Simulation summary

Crystal & Space group & Case & Theory & Result \\
\hline
Pb$_6$SSe$_3$Te$_2$ & Pmm2, orthorhombic & - & r2SCAN meta-GGA & lattice constant a 4.415 Å; lattice constant b 6.303 Å; lattice constant c 13.32 Å \\
Ga$_3$Al$_2$N$_2$P$_3$ (010) & Cm, monoclinic & 3.6 Å thick film & DFT (PBEsol) & calculated smallest direct gap 2.282 eV \\
stannite-type CuMn2InSe4 & I-42m & - & HSE06 hybrid DFT & calculated widest gap near the Fermi level 1.909 eV; calculated gap between filled and empty levels 1.909 eV; largest spin moment on one atom 4.473 μB \\
Zn₃SSeTe & Pm, #6 & Bi-for-Te substitution (Bi_Te) (site 1 of 2), site fraction 1/4 & PET-OMat-S (machine-learned potential) & substitution energy 1.93 eV \\